Calculated properties

monoclinic K3AgAu2Sb2 [C2/m, monoclinic] / HSE / calculated Eg^dir 1.40 eV
orthorhombic KGdSiTe4 [Pnma, orthorhombic] / r²SCAN / calculated Eg^dir 1.32 eV
rhombohedral LuUO4 [R-3m, rhombohedral] / r2SCAN+U / calculated Eg^dir 1.50 eV
orthorhombic HfZrN3 [Pbam, orthorhombic] / HSE / calculated Eg^dir 2.61 eV
tetragonal K2CuAgC4 [P4_2/mnm, tetragonal] / HSE / calculated Eg^dir 3.29 eV
CuSiNS [Pca21] / HSE / calculated Eg^dir 3.05 eV
tetragonal MgHfN2 [I4_1/amd, tetragonal] / r²SCAN / calculated Eg^dir 1.19 eV
tetragonal TlAgCdTe2 [I-4m2, tetragonal] / HSE / calculated Eg^dir 1.63 eV
hexagonal MnS [P6_3/mmc, hexagonal] / r²SCAN / calculated Eg^dir 1.52 eV
rhombohedral CaHf2O3F4 [R-3m, rhombohedral] / HSE / calculated Eg^dir 5.82 eV / volumetric mass density 7.00 g/cc / decomposition energy (negative if stable) 198 meV atom⁻¹
cubic Na3AuO [Pm-3m, cubic] / HSE / calculated Eg^dir 1.81 eV
trigonal CsAg3S2 [P-3m1, trigonal] / HSE / calculated Eg^dir 3.26 eV
SrCaNCl [R-3m] / HSE / calculated Eg^dir 3.01 eV
trigonal Ca2FeO4 [P31m, trigonal] / r2SCAN+U / calculated Eg^dir 1.48 eV
Li2ThSe3 [R3] / HSE / calculated Eg^dir 3.51 eV
CaCdClF3 [R3m] / HSE / calculated Eg^dir 5.48 eV